Calculated properties

- CCHCHCC adsorbed on the Rh (211) facet: rev-vdW-DF2 shortest adsorbate-to-substrate C–Rh bond distance 1.98 angstrom, longest intra-adsorbate C-C bond length 1.46 angstrom, longest C-H bond length in the adsorbate 1.10 angstrom